First-principles data

N_i in an a-HfO2 stack between TiN(111) electrodes with 5.2 O/nm² in excess, distance to the outermost electrode plane 1.6 Å, interface 1, sheet density 8.6×10¹³ cm⁻² | r2SCAN (remark: one site in one model; the defect moves or rebonds away from this site; includes a wider rearrangement of the stack; the oxide holds a little charge at the Fermi level; only its sign was checked against measurements) | electron injection barrier shift (positive = EWF increase) -0.10 eV